Calculated properties

When Sc2WSi2 [P4/mbm] is calculated with r²SCAN, the magnetic moment is 0.00 μB per atom.

We ran r2SCAN+rVV10 on Mo₁₃N₂₄ [P6̄m2, No. 187] and found that its magnetic moment is 0.00 μB per atom.